Calculations on a free-standing (001) film of 6 cation layers cut from polar orthorhombic (Pca21) ZrO2 (polar axis c, 1×2 cell, with 2 × (OH⁻ added on the positive face and H⁺ added on the negative face), doped with 1 Ge for Zr per 53 Å² cell, dopants in the outermost cation layer at the polarization's positive face) with r2SCAN+rVV10 (remark: this method missed its lab check) yield a segregation energy from the film's middle (negative if favorable) of -1.170 eV per Ge.